Calculated properties

According to r2SCAN, the 48 In atoms in amorphous In-Ga oxide (In:Ga = 2:1) (defect-free, quenched sample 2) (remark: such values missed their lab check, which had only other elements; a learned potential made the glass) has an overall mean magnitude of the ¹¹⁵In NMR quadrupolar coupling C_Q of 207 MHz, a mean absolute ¹¹⁵In quadrupolar coupling constant C_Q over the 3 sites coordinated by 4 O atoms of 213 MHz, a mean absolute ¹¹⁵In quadrupolar coupling constant C_Q over the 11 sites coordinated by 5 O atoms of 231 MHz, a mean absolute ¹¹⁵In quadrupolar coupling constant C_Q over the 30 sites coordinated by 6 O atoms of 195 MHz and a mean absolute ¹¹⁵In quadrupolar coupling constant C_Q over the 4 sites coordinated by 7 O atoms of 231 MHz.
At the rev-vdW-DF2 level, Al(Me-amd)(CH3) adsorbed on Al-terminated RuAl(100) (Me-amd: N,N'-dimethylacetamidinate) (remark: this method missed its lab check) shows a ΔE$_f$ [Al(s), CH$_4$(g), NH$_3$(g), H$_2$(g) reference] of 2.75 eV.